Calculated properties

## Ag3NO3Se (R3c), Bi substituting for Se, 1 in 4
r2SCAN+rVV10 results
substitutional energy: 1.32 eV

## In2GaAl3As6 (P1, #1), Ge at the Ga position, substitution level 1/4
DFT (r2SCAN) results
remark: doubtful
substitutional energy: 1.59 eV